GGA-PBE gives Mg2NiCu [Fm-3m] a volume per atom of 14.9 Å³ per atom.
r²SCAN gives BaTiF5 [Imma] a volume per atom of 15.7 Å³ per atom.
HSEsol gives Cs2RbI3 [P63/mcm] a computed E_g of 4.79 eV.
As measured, NiO(OH) (β) has a density of 4.6 g/cm³. r²SCAN+U gives NiO(OH) [P21/c] a density of 5.15 g/cm^3, a decomposition energy (negative if stable) of 28 meV atom⁻¹ and a DOS at the Fermi level of 0.11 per eV per atom.
r²SCAN+rVV10 gives SrOs2As2 [I4/mmm] a computed E_g of 0.00 eV.
r²SCAN+rVV10 gives BaFeON [I212121] a magnetization M of 0.00 μB per atom.
AFQMC on cohesion (against r²SCAN) gives CaAgSeF [P4/nmm] an AFQMC correction to the cohesive energy of -0.11 eV/atom.
r²SCAN predicts that delafossite CuInO2 [R-3m] has a density of 6.39 g/cm^3, a decomposition energy (negative if stable) of 17 meV atom⁻¹ and an E_coh of 4.32 eV/atom.
r²SCAN gives BaMnCuP2 [I-4m2] a volume per atom of 20.3 Å³ per atom.
GGA-PBE predicts that Ag4Zr3O8 [R-3m] has a density of 5.86 g/cm^3, a decomposition energy (negative if stable) of 117 meV atom⁻¹ and an E_coh of 5.55 eV/atom.
GGA-PBE predicts that Mo2MnB2 [P4/mbm] has a largest local moment of 2.02 μ_B, a saturation magnetization of 0.00 T, a magnitude of the spin polarisation P at the Fermi energy of 0.0 % and an energy by which FM order is favored over the best competing order of -22 meV per magnetic atom.
r²SCAN with spin-orbit coupling gives MgZnGeSe4 [I-4] a r²SCAN spin-splitting energy ΔE at the CBM of 0.000 meV, a CBM Rashba splitting parameter calculated with r²SCAN of 0.05 eV Å and a ΔE_valley (VBM, r2SCAN) of 0.000 meV.